First-principles data

CaMg2P2O8 (space group P-3) / WC (remark: without LO-TO splitting) / maximum zone-center phonon frequency (no LO-TO splitting) 1170 1/cm
Zr6PtSb2 (space group P-62m), +3.6% biaxial strain in the (11-20) plane, other dimensions held / MS-B86bl / density of electronic states g(E) within roughly 0.2 eV on either side of the Fermi level 0.739 states/eV per atom / energy relative to the unstrained structure 43.89 meV atom⁻¹ / direction-averaged in-plane stress σ_ip (positive for tension) 8.329 GPa
Mg2LaHgP3 (space group P63/mmc) / LDA / volume per atom 23 Å3/atom
HfTiMnPd (space group P4mm) / r²SCAN / lowest zone-center optical phonon frequency (negative if imaginary) 106.9 1/cm
tetragonal LiZn2ScSe4 (space group I-42m) / MACE-MPA-0 (machine-learned potential) / lowest zone-center optical phonon frequency (negative if imaginary) 58.18 1/cm
tetragonal YScIn2N4 (space group P4/mmm), +3.6% biaxial strain in the (001) plane, other dimensions held / r²SCAN (remark: without LO-TO splitting) / maximum zone-center phonon frequency (no LO-TO splitting) 499 1/cm
tetragonal Ta3HfV2C6 (space group P4mm) / PBEsol / density of electronic states g(E) within roughly 0.4 eV on either side of the Fermi level 0.447 states/eV per atom / Voigt–Reuss–Hill shear modulus 218.6 GPa / Hill Young's modulus E_H 531.0 GPa / C11 597.0 GPa / C12 222.4 GPa / C13 115.5 GPa
scheelite zirconium germanate / PBEsol / ⟨ε_∞⟩ 4.973 / zero-frequency electronic refractive index (directional average) 2.230 / linear birefringence (e-ray index minus o-ray index) -0.064
orthorhombic RuGa2 (space group Fddd) / PET-OMAD-S (machine-learned potential) / compression modulus 165 GPa
trigonal RbZnInBr6 (space group P312) / r²SCAN / average electron effective mass 0.61 m0
triclinic Al3GaS2Te4 (space group P1) / optB88-vdW / average electron effective mass 0.37 m0
monoclinic VNi (space group P21/m), +0.8% uniaxial strain along [010] / MEAM (force field) / energy relative to the unstrained structure 0.689 meV atom⁻¹ / σ (uniaxial, tension positive) 2.216 GPa